DFT results

compound & case & theory & principal ⁷Li hyperfine value (smallest in size) [MHz] & principal ⁷Li hyperfine value (middle in size) [MHz] & principal ⁷Li hyperfine value (largest in size) [MHz] \\
\hline
monoclinic Ga$_{2}$O$_{3}$ & pair made of a substitutional Cl impurity at the O site and a substitutional Li impurity at the Ga site, charge 0, spin 1/2, on the Ga site with 4 O at a mean 1.84 Å and the O site with 3 Ga at a mean 1.91 Å, about C1 symmetry, nucleus: Li with 3 O at 1.78 to 1.88 Å and 1 Cl at 2.27 Å, part of the defect, 1.88 Å from the atom with the most spin & hybrid DFT (HSE06) & 2.34 & -6.06 & -7.08 \\